Simulation summary

According to r²SCAN, the rock-salt TiN(001) / CsCl-type RuAl(110) junction (from bottom to top, interface supercell of 4:3 surface cells, strain no more than 2.9%, close-packed rows 11° off those of the crystal before) (remark: this method missed its lab check; an idealized interface; it has moments that may be an artifact) has a work of adhesion per unit area for RuAl atop TiN of 2.18 J/m^2.

At the r²SCAN level, the hcp Ru(0001) / 2 atomic planes of rock-salt TiN(001) / hcp Ru(0001) junction (listed from the bottom up, matched at 16:11:16 surface cells, strained by up to 2.1%, each crystal's close-packed rows turned from the last one's by 4° then 4°) (remark: this method missed its lab check; an idealized interface) shows a Wad between the TiN and the upper Ru of 2.02 J/m^2.

According to RPBE, the Si-terminated fluorite NiSi2(111) / C11b WSi2(110) junction (bottom layer first, 4 lower to 3 upper surface cells, strain at most 1.6%, close-packed rows parallel) (remark: the same calculation in r2SCAN missed its lab check; an idealized interface) has a work of adhesion per unit area for WSi2 atop NiSi2 of 1.82 J/m^2.

At the r²SCAN level, the L12 Al3Sc(111) / 2 atomic planes of rock-salt TiN(001) / L12 Al3Sc(111) junction (stack read upward, surface meshes matched 3:10:3 by count, imposed strain up to 2.3%, close-packed rows and the two electrodes each aligned) (remark: this method missed its lab check; an idealized interface) shows a work of adhesion at the upper TiN/Al3Sc interface of 1.25 J/m^2.

According to r²SCAN, the Mo2N (fcc metal with ordered N in half of its octahedral holes)(001) / bcc W(110) junction (listed from the bottom up, matched at 3:8 surface cells, strained by up to 2.7%, each crystal's close-packed rows turned from the last one's by 8°) (remark: this method missed its lab check; an idealized interface; it has moments that may be an artifact) has an adhesion energy of tungsten on Mo2N of 4.05 J/m^2.

According to PBEsol, the D023 Al3Zr(114) / 7 atomic planes of N-terminated rock-salt TiN(111) / D023 Al3Zr(114) junction (stack read upward, surface meshes matched 1:8:1 by count, imposed strain up to 3.6%, close-packed rows and the two electrodes each aligned) (remark: the same calculation in r2SCAN missed its lab check; an idealized interface) has a work of adhesion at the upper TiN/Al3Zr interface of 4.83 J/m^2.

According to PBEsol, the hcp Ru(0001) / P-3m1 Pt2Al3(11-20) junction (bottom layer first, 12 lower to 2 upper surface cells, strain at most 2.1%, close-packed rows parallel) (remark: the same calculation in r2SCAN missed its lab check; an idealized interface) has a work of adhesion of Pt2Al3 on Ru of 3.73 J/m^2.

At the RPBE level, the fcc-Cu(111)/bcc-Mo(110)/fcc-Cu(111) double interface enclosing 4 atomic planes of Mo (bottom/middle/top, surface cell ratio 10:8:10, ε_max = 1.1%, in-plane rotation of close-packed rows between adjacent crystals 6° (lower interface), 6° (upper interface), leads co-oriented) (remark: the same calculation in r2SCAN missed its lab check; an idealized interface) shows a Wad of the Mo/upper Cu interface of 2.86 J/m^2.